formula	space group	functional	g(E_F) [per eV per atom]
Tl3Sr	Pm-3m	r²SCAN	0.55
Zr12HfMg3	P4/mmm	r²SCAN	1.06
ZnZrMg	I4mm	r²SCAN	0.53
In7Ni2La3	Cmmm	r²SCAN	0.57
La6Rh2Ir	P21/c	r²SCAN	1.03
Sc2MgRh5B2	P4/mbm	r²SCAN	0.39
Zr2Sc3CaN6	C2/m	r²SCAN	0.14
Cu3Ca2Ra2Tl2O10	Imm2	r2SCAN+U	0.033